| crystal | system | method | remark | absolute height of the 1st of 3 peaks in the oxygen K-edge absorption spectrum [Mb] | oxygen K-edge photoabsorption cross section at peak 2 of 3 [Mb] | oxygen K-edge X-ray absorption cross section at peak 3 of 3 [Mb] |
|---|---|---|---|---|---|---|
| amorphous In-Ga-Zn oxide (In:Ga:Zn = 1:3:2) | O atom (neighbours Zn at 1.89 Å (which has 4 O), In at 2.03 Å (6 O), In at 2.18 Å (5 O)), defect-free, quenched sample 1, 1 eV broadening, energy scale calibrated to ZnO's measured peak | r2SCAN with a full core hole | not checked against measurements; a learned potential made the glass | 0.87 | 0.78 | 0.80 |
| amorphous indium gallium zinc oxide with an atomic ratio of In:Ga:Zn = 10:1:1 | O atom (of a hydroxyl; neighbours In at 2.08 Å (which has 5 O), In at 2.13 Å (6 O); H at 0.970 Å; 0.97 Å from the defect) at interstitial H (charge +1; as a hydroxyl; nearest metals In at 2.5 Å, In at 2.7 Å, Ga at 2.7 Å, In at 2.8 Å and In at 2.9 Å), broadening = 1 eV, energy calibrated to expt. ZnO peak | r2SCAN with half a core hole | not checked against measurements; a learned potential made the glass; includes a lasting rearrangement of the glass | 0.89 | 1.19 | 0.64 |